| crystal | system | method | remark | 0/-1 trap level above the Si0.75Ge0.25 valence band edge [eV] | E_CBM(Si0.75Ge0.25) − ε(0/-1) [eV] | E_t − E_v (0/-1), a-SiO2 [eV] | E_CBM(a-SiO2) − ε(0/-1) [eV] | -1/-2 trap level above the Si0.75Ge0.25 valence band edge [eV] | E_CBM(Si0.75Ge0.25) − ε(-1/-2) [eV] |
|---|---|---|---|---|---|---|---|---|---|
| silicon vacancy (V_Si) near the interface of SiO2 with (001)-oriented Si0.75Ge0.25 coherently strained to silicon | 8.9 Å deep in Si0.75Ge0.25 from interface 2, site coordinated by 1 Ge and 3 Si | HSE06 hybrid DFT | one site in one model; a nearby site is lower; a lower state of another sort isn't counted; not converged with the cell's size; this method missed its lab check | 0.48 | 0.44 | 4.90 | 2.57 | 0.59 | 0.32 |